First-principles data

With HSE06-D3(BJ)//r2SCAN+rVV10, we obtain for the reaction Sc* + TiCl4(g) → [1 Ti in Sc's place, with 1 Cl adsorbed]* + ScCl3(g) at a top Sc atom (originally bonded to 5 O) on bare bixbyite Sc<sub>2</sub>O<sub>3</sub>(111) surface (1.67 nm² cell) (remark: not checked against measurements) a reaction energy of the conversion of -1.02 eV.

With rev-vdW-DF2, we obtain for the reaction Al(N(CH3)2)(Cp)* → Al(Cp)* + N(CH3)2* on Al-terminated Al3Ti(110) a Al-N distance in the transition state (breaking bond) of 3.27 Å, a magnitude of the transition state's imaginary frequency (rigid slab) of 45 cm-1, a net Bader charge on the adsorbate in the transition state of -0.76 e and a zero-point correction to the forward barrier of -0.03 eV.

With r2SCAN + a Boltzmann size-effect model, we obtain for bcc Mg ((110) top surface, current in that plane and perpendicular to [1-11], single crystal with fully diffuse surfaces) (remark: not checked against measurements; the phonons aren't converged; the lattice has imaginary phonons at 295 K in one or more functionals) a square-wire resistivity at 295 K (5 nm wide) of 24.8 μΩ cm, a square-wire resistivity at 295 K (10 nm wide) of 15.3 μΩ cm and a square-wire resistivity at 295 K (20 nm wide) of 10.5 μΩ cm.

Calculations on the Si-substituted Σ5 (310)[001] STGB (Ru site) of CsCl-type RuAl (3.55 solute atoms per nm²) with r2SCAN + Landauer transport (remark: this method missed its lab check on pure metals' clean boundaries; may not be converged) yield a specific resistance added to the clean boundary's of -0.080 fΩ m², a specific resistance of 2.31 fΩ m², a mean electron reflection probability of 75.1 % and a Landauer conductance per area of 0.3248 ×10¹⁵ S/m².

With HISS, we obtain for O-site F in amorphous Ga-Zn mixed oxide ([Ga]:[Zn] = 1:1) (at an O site originally bonded to Ga at 1.91 Å, Zn at 1.98 Å, Zn at 2.00 Å, Zn at 2.02 Å) (remark: a learned potential made the glass; not checked against measurements; one site in one model) a reaction energy of filling the O vacancy (negative if favourable) (from ½F2, charge 0 when empty and +1 when filled, Fermi level at the conduction band minimum) of -4.90 eV and a reaction energy of filling the O vacancy (negative if favourable) (from ½F2, charge +2 when empty and +1 when filled, Fermi level at the conduction band minimum) of -4.62 eV.

Calculations on an H atom (neighbours In at 1.89 Å (which has 5 O), In at 2.00 Å (5 O), In at 2.18 Å (5 O); nearest O at 2.51 and 2.53 Å) at interstitial H (charge -1; as H on metal; nearest metals In at 1.9 Å, In at 2.0 Å, In at 2.2 Å, Zn at 2.9 Å and In at 3.5 Å) in a-InGaZnO (In:Ga:Zn = 5:1:6) with DFT (r2SCAN) (remark: such values missed their lab check, which had only other elements; a learned potential made the glass; usually not the lowest form at this charge; includes a lasting rearrangement of the glass) yield a quadrupole coupling C_Q of ²H of 0.048 MHz and a field-gradient asymmetry η of 0.65.

With DFT (r2SCAN), we obtain for a Ga atom (bonded to 4 O; 2.53 Å from the defect) at an O vacancy holding one H (charge -1; as H on metal; the missing O was bonded to 2 Ga and 1 Zn; nearest metals Ga at 1.4 Å, Ga at 1.4 Å, Zn at 1.9 Å, Ga at 3.8 Å and In at 3.8 Å) in InGaZnO<sub>4</sub> (amorphous, low density, 5.24 g/cm³) (remark: such values missed their lab check; a learned potential made the glass; metals trap two of the electrons, and in HSE06 such forms are almost never as stable as charge +1) a quadrupole coupling C_Q of ⁷¹Ga of -15.5 MHz and a field-gradient asymmetry η of 0.75.

Calculations on the reaction O-H* + Si2Cl6 → O-Si(SiCl3)Cl2* + HCl at a full inhibitor layer of (dimethylamino)trimethylsilane (bound by SiMe3(NMe2) + H* → SiC3H9* + C2H7N; 0.7 per nm²) on methylated amorphous SiO2 (a model of SiOCH), with 2.8 Si-CH3 and 1.4 OH per nm² (1.45 nm² cell, gas at 10 Pa) with transition-state theory on HSE06-D3(BJ)//r2SCAN+rVV10 (remark: not checked against measurements; one patch of a glass that a learned potential made; the slab may have a lower form; with estimated vibrations) yield a log10 of the net rate per site in s⁻¹, ignoring competing reactions (250 °C) of -9.5, a log10 of the net rate per site in s⁻¹, ignoring competing reactions (400 °C) of -7.7 and a log10 of the net rate per site in s⁻¹, ignoring competing reactions (550 °C) of -6.6.

Calculations on SiMe3F adsorbed on bare Si(100), with buckled dimers (p(2×2)) (coverage 0.85 per nm², intact) with RPBE-D3//r2SCAN+rVV10 (remark: the same calculation in r2SCAN+rVV10 missed its lab check; at best metastable, as a reacted form is lower in r2SCAN+rVV10) yield an adsorption energy (negative if bound) of -0.43 eV.

With harmonic transition-state theory on optB88-vdW//rev-vdW-DF2, we obtain for scission of surface-bound Al(CH3)Cl2 into surface-bound AlCl2 and CH3 on W(110) (remark: the same calculation in rev-vdW-DF2 missed its lab check on barriers; no saddle, as the path falls straight to the products) a log10 of the forward rate constant in s⁻¹ (200 °C) of 8.1, a log10 of the forward rate constant in s⁻¹ (300 °C) of 8.7, a log10 of the forward rate constant in s⁻¹ (400 °C) of 9.2 and a log10 of the reaction probability per collision from the gas (300 °C) of 0.0.

With DFT (r2SCAN), we obtain for an O atom (bonded to 3 Ga; 2.88 Å from the defect) at an O vacancy holding one H (charge +1; as H on metal; the missing O was bonded to 3 Ga; nearest metals Ga at 1.8 Å, Ga at 2.0 Å, Ga at 2.3 Å, Ga at 3.1 Å and Ga at 3.2 Å) in Ga<sub>2</sub>O<sub>3</sub> in the amorphous phase (remark: such values missed their lab check; a learned potential made the glass) a quadrupole coupling C_Q of ¹⁷O of 4.96 MHz and a field-gradient asymmetry η of 0.76.

Calculations on gaseous SiH2(OMe)2⁺ (doublet, cation of: dimethoxysilane) with ωB97X-D3(BJ) yield a lowest Hirshfeld spin population on one methoxo ligand of 0.00 and a highest Hirshfeld spin population on one methoxo ligand of 0.88.

With rev-vdW-DF2, we obtain for dissociation of adsorbed SiHF into SiH* and F* on Si-terminated CoSi<sub>2</sub>(111) (remark: not checked against measurements) a reaction energy (each species adsorbed separately) of 0.18 eV.

With hybrid DFT (HSE06), we obtain for a B dopant on a Si site in 3C-SiC in F-43m (3C polytype, charge 0, spin 1/2, about C3v symmetry, nucleus: Si with 4 C at 1.86 to 1.90 Å, 1.86 Å from the atom with the most spin, mean of 3 alike) (remark: the isotropic part lacks core polarization) an isotropic ²⁹Si hyperfine coupling a of 26.8 MHz and an axial ²⁹Si hyperfine coupling b (A∥ = a + 2b) of 0.68 MHz.

Calculations on BCl<sub>3</sub> on Ir(111) with rev-vdW-DF2 yield a shortest bond from adsorbate B to surface Ir of 2.13 Å, a shortest bond from adsorbate Cl to surface Ir of 2.44 Å and a longest Cl-B bond length within the adsorbate of 1.97 Å.

Calculations on hexagonal ZnO (P63mc) in which In substitutes for 1.39% of the Zn (dopant concentration 5.9×10²⁰ cm⁻³) (periodic array of neutral dopants, at the undoped r2SCAN lattice, no spin-orbit coupling) with DFT (r2SCAN) (remark: not checked against measurements) yield a shift on doping of the lowest level into which the valence band edge splits of -0.249 eV, a spectral weight of the lowest level into which the valence band edge splits of 9 %, a shift on doping of the second-lowest level into which the valence band edge splits of 0.010 eV and a spectral weight of the second-lowest level into which the valence band edge splits of 88 %.